Calculated properties

r²SCAN+SOC gives a (11-20)-oriented LaSiZn surface [P-6m2, #187] (thickness t = 4.2 Å) a calculated band gap of 0.00 eV.
DFT (r2SCAN) gives Ag9Cu [P2/m] a density of electronic states g(E) within roughly 0.4 eV on either side of the Fermi level of 0.244 states/eV per atom.
DFT (r2SCAN) gives the V_Te[0] defect in HgSe2TeZn2 [P3m1, #156] (24-atom supercell) an average outward relaxation of the first-neighbor shell around the defect of -0.417 Å and a max. displacement of host atoms of 2.744 Å.
hybrid DFT (HSE06) predicts that La4O [Pm-3m, #221] has a formation energy per atom of -1.11 eV atom⁻¹.
DFT (PBEsol) gives a thin (11-20)-oriented layer of iridium monoboride (approx. thickness 14 Å, Ru instead of the outermost Ir) a calculated band gap of 0.00 eV.
DFT (PBEsol) gives the Fe_Cu defect in Cu2GaNi3 [P-3m1, #164] (1 out of 12) a density of electronic states g(E) within roughly 0.4 eV on either side of the Fermi level of 0.555 states/eV per atom, an electron spin polarization in an energy window around E_F of -10.63 %, a M_tot per cell of 3.976 Bohr magnetons and a largest on-site spin moment of 2.805 Bohr magnetons.
DFT (PBEsol) predicts that the Ag_Au defect (5-fold site) in As4Au3Ba2Cu [C222, #21] (1 out of 9) has a density of electronic states g(E) within roughly 0.4 eV on either side of the Fermi level of 0.357 states/eV per atom.
DFT (PBEsol) gives Ni substituting for Ir in Mg3Ir2Cu [C2/m] (1 in 8) a density of electronic states g(E) within roughly 0.4 eV on either side of the Fermi level of 0.301 states/eV per atom.
DFT (PBEsol) predicts that LaPd6Te2 [I4mm, #107] has a volume of 19.7 Å³ per atom.
DFT (PBEsol) gives a neutral H interstitial in Ti5AuIn4 [P4/mmm] (40-atom cell) a density of electronic states g(E) within roughly 0.4 eV on either side of the Fermi level of 0.873 states/eV per atom.
DFT (PBEsol) gives a thin (11-20)-oriented layer of OZr3 (approx. thickness 11 Å, Hf instead of the outermost Zr) a ⟨d_NN⟩ of 2.214 Å, a thickness between the outermost atoms of 9.738 Å and a minimum distance d_min from a substitution site to any atom in the rest of the slab of 2.110 Å.
rMS-RPBEl gives CdGeInSe4Tl [I222, #23] a reciprocal of the direction-averaged inverse hole effective mass of 0.676 m0.